DFT results

- trigonal NaAlP2S6 [P-31c], start: r²SCAN: G₀W₀@r²SCAN minimum over k of Ec(k) − Ev(k) in r2SCAN-based G0W0 4.55 eV, smallest vertical gap minus band gap by single-shot GW on r2SCAN orbitals 0.34 eV